Simulation summary

1. P6₃/mmc BN(0001) on top of Fm3̄m TaC(100): r²SCAN+rVV10 (remark: an idealized interface; this method failed its lab check) clamped-ion inverse interface capacitance 1.7 m²/F, EOT adder in the frozen-ion approximation 0.6 Å
2. Ta(110)–β-YF3-structured YF₃(001) interface: r²SCAN+rVV10 interfacial spacing d 2.16 Å
3. H as an interstitial at the interface of Al0.25Ga0.75N on GaN(0001), 2.85×10¹⁴ per cm²: DFT-r2SCAN interstitial energy in the GaN interior with respect to the main interface site 0.00 eV, energy of an interstitial at the interface relative to the main interface site 0.00 eV, interstitial energy in the Al₀.₂₅Ga₀.₇₅N interior with respect to the main interface site -0.02 eV
4. P63/mmc PtSn(10-10) on Cmcm KCuO2(110): r²SCAN+rVV10 shortest interatomic distance across the interface 2.19 Å, dipole-induced potential shift at the interface 1.81 eV